Calculated properties

Task: estimate the DFT-HSE06 result for B on In's site in InAlP2 [P-4m2].
Answer: sole stable charge state 0.00 e

Task: estimate the optB86b-vdW result for an AlTe monolayer with the GaSe structure on polar monolayer In₂S₃ with the α-In₂Se₃ structure (1×1 on 1×1, polar layer strained to fit, P away from GaSe-type AlTe on its sixfold side) (remark: not checked against measurements; rough, as the gap is nearly or fully closed).
Answer: ΔV (vacuum above minus vacuum below) -0.525 V

Task: estimate the r2SCAN+rVV10 result for a surface W atom (bonded to 10 W, and to 2 Cl of the adsorbate; 0.1 Å above the adsorbate-free surface's top heavy atom) beside reacted SnCl4 (split into Sn (on W) and 4 × Cl (on W)) on bare W(110) (coverage 0.88 per nm²) (remark: other products may be lower).
Answer: shortest W-W bond distance 2.68 Å, maximum bond distance r_max(W–W) 3.21 Å, minimum W–Cl bond distance to the adsorbed species 2.57 Å and maximum W–Cl bond distance to the adsorbate 2.61 Å

Task: estimate the r2SCAN ΔSCF result for a Ga atom (with a share of the trapped electrons; neighbours O at 1.86, 1.88 and 1.91 Å; nearest metal Ga at 2.38 Å; 1.92 Å from the defect) at an O vacancy holding one H (charge -1; as H on metal; the missing O was bonded to 3 Ga; nearest metals Ga at 1.4 Å, Ga at 1.9 Å, Ga at 2.0 Å, Ga at 3.2 Å and Ga at 3.5 Å) in amorphous In-Ga oxide (In:Ga = 1:5) (remark: not checked against measurements; a learned potential made the glass; metals trap two of the electrons, and in HSE06 such forms are almost never as stable as charge +1; without the cell's charged background, about 0.2 eV higher per unit of positive charge).
Answer: Ga 2p core-level shift (CLS) from the mean Ga binding energy in the pristine film -0.86 eV

Q: What does DFT-r2SCAN give for a Zn atom (with a share of the trapped electrons; neighbours O at 1.93, 1.99 and 2.15 Å; nearest metal Zn at 2.36 Å; 2.96 Å from the defect) at interstitial H (charge -1; as a hydroxyl; nearest metals Zn at 2.2 Å, Zn at 2.5 Å, Zn at 2.6 Å, In at 2.8 Å and In at 2.9 Å) in amorphous In-Zn oxide (In:Zn = 1:2) (remark: not checked against measurements; a learned potential made the glass; it may ionize in a larger cell; metals trap two of the electrons, and in HSE06 such forms are almost never as stable as charge +1; without the cell's charged background, about 0.2 eV higher per unit of positive charge; with the core hole its sign may differ)?
A: The Zn 1s XPS binding energy shift (initial-state approximation) referenced to the mean of all Zn sites in the defect-free film is 0.23 eV and the initial-state chemical shift of the Zn 1s XPS binding energy from the same atom's defect-free value is -0.07 eV.

Task: estimate the DFT-r2SCAN result for a Zn atom (bonded to 5 O; 3.85 Å from the defect) at an O vacancy holding one H (charge +1; as H on metal; the missing O was bonded to 1 Ga and 3 Zn; nearest metals Zn at 1.7 Å, Zn at 2.3 Å, Zn at 2.5 Å, Zn at 2.6 Å and Ga at 3.3 Å) in amorphous Ga-Zn oxide (Ga:Zn = 1:2) (remark: such values missed their lab check; a learned potential made the glass; includes a lasting rearrangement of the glass).
Answer: C_Q(⁶⁷Zn) 22.7 MHz and electric field gradient asymmetry parameter 0.77

Task: estimate the G0W0@ωB97X-D3(BJ)//ωB97X-D3(BJ) result for gaseous Zr(OtBu) (name: (tert-butoxo)zirconium) (remark: not checked against measurements).
Answer: E_B of occupied level 1 (numbered from the HOMO, degenerate levels grouped) 5.8 eV, E_B of occupied level 2 (numbered from the HOMO, degenerate levels grouped) 6.3 eV, E_B of occupied level 3 (numbered from the HOMO, degenerate levels grouped) 6.7 eV, E_B of occupied level 4 (numbered from the HOMO, degenerate levels grouped) 11.0 eV, E_B of occupied level 5 (numbered from the HOMO, degenerate levels grouped) 12.9 eV and E_B of occupied level 6 (numbered from the HOMO, degenerate levels grouped) 13.4 eV

Q: What does HSE06 on r2SCAN geometries give for an In atom (bonded to 5 O; 3.76 Å from the defect) at an O vacancy (charge +2; the missing O was bonded to 4 In; nearest metals In at 2.4 Å, In at 2.4 Å, In at 2.4 Å, In at 2.5 Å and In at 3.1 Å) in amorphous In₂O₃ (a-In₂O₃) (remark: such values missed their lab check, which had only other elements; a learned potential made the glass)?
A: The ¹¹⁵In C_Q is 278 MHz.

Task: estimate the ωB97X-D3(BJ) result for the product complex (PC) for the ligand exchange CrO₂Cl₂(g) + AlI₃(g) → CrO₂ClI(g) + AlClI₂(g) (spin singlet).
Answer: Cr–Cl distance (bond broken in the reaction) 4.70 Å, Mayer bond order for the chromium–chlorine bond that undergoes cleavage in the reaction 0.00, Al–I distance (bond broken in the reaction) 4.41 Å, Mayer bond order for the aluminum–iodine bond that undergoes cleavage in the reaction 0.00, r(Cr–I) for the bond made in the reaction 2.40 Å and MBO(Cr–I) for the bond formed during the reaction 1.34

Q: What does transition-state theory on r2SCAN+rVV10 give for one NH3 molecule in non-crystalline GeSe₂ (remark: not checked against measurements; a learned potential made the glass; uncertain by an order of magnitude or more; a real film may be far more permeable; in some cells a lower path may be missing, or the top is approximate, as no saddle converged, or one of the path's saddles is unconfirmed, so the barrier may be too low)?
A: The median log10 gas permeability over 5 cells (mol·m⁻¹·s⁻¹·Pa⁻¹, dilute limit, 200 °C) is -18.3 and the median log10 gas permeability over 5 cells (mol·m⁻¹·s⁻¹·Pa⁻¹, dilute limit, 400 °C) is -17.2.

Task: estimate the DFT-r2SCAN result for calcium diffusion via vacancies in Al₂Cu [I4/mcm] (substitutional on the Al site, paired with V_Al).
Answer: local magnetic moment on Ca in the transition state 0 μB, transition-state relaxation volume 9.6 Å3, minimum Ca-Cu distance at the transition state 2.82 Å and minimum Ca-Al distance at the transition state 2.97 Å

Task: estimate the r2SCAN on r2SCAN+rVV10 geometries result for an N atom (in C8H27HfN4; bonded to H, 2 C and Hf; donating an H bond to O; one of 3 alike) of reacted Hf(NMe2)4 (turned into C8H27HfN4 (with H3 from the slab, on O)) on O-terminated TiN(111) (1 ML of O on the sites of the next N layer, with H on one third of the O atoms) (surface concentration Γ = 0.62 nm⁻²) (remark: an idealized termination; other products may be lower).
Answer: N Bader charge (ground state) -1.29 e and spread of initial-state N 1s binding-energy shifts over like sites (maximum minus minimum) 0.07 eV

Task: estimate the optB86b-vdW on r2SCAN geometries result for silicon diffusion via vacancies in CZr [Fm-3m] (substitutional on the Zr site, paired with V_Zr) (remark: not checked against measurements).
Answer: vacancy–solute binding energy, positive for attraction 2.50 eV

Q: What does HSE06 on r2SCAN+rVV10 geometries give for P42/nmc tetragonal ZrO₂ containing 6.25% scandium and 3.12% molybdenum on the metal sites (fully relaxed Zr₂₉Sc₂MoO₆₄ supercell, one special quasi-random structure) (remark: not checked against measurements)?
A: The ΔE_HOMO relative to the polar Pca2_1 phase, aligned at the anions is -0.18 eV and the conduction band minimum relative to that of the polar Pca21 phase (aligned at the anions) is 0.29 eV.

Task: estimate the PBE0-D4//rev-vdW-DF2 result for solid Co(C13H24N2)(CH2SiMe3)2 (C13H24N2 has SMILES Cc1c(C)[n+](C(C)(C)C)[c-]n1C(C)(C)C, CH2SiMe3 has SMILES C[Si](C)(C)[CH2-]) (molecular crystal, sp. gr. P21/c, Z(primitive) = 4) (remark: the same calculation in rev-vdW-DF2 missed its lab check on differences between like compounds).
Answer: sublimation energy at 0 K without ZPE 141.0 kJ mol⁻¹, enthalpy of sublimation at 298 K, estimated as the static sublimation energy minus 2RT 136.1 kJ mol⁻¹ and dispersion component (D4) of the static energy of sublimation 152.5 kJ mol⁻¹

Q: What does r2SCAN+rVV10 give for the reaction TiCl3* → TiCl2* + Cl* (further dissociation; following TiCl4 → TiCl3* + Cl*; the grafted Ti is bonded to two Ge of the surface) on bare Ge(100), with buckled dimers (p(2×2)) (1.28 nm² cell) (remark: not checked against measurements; a state may be no true minimum)?
A: The reaction energy (negative = exothermic) is 0.84 eV.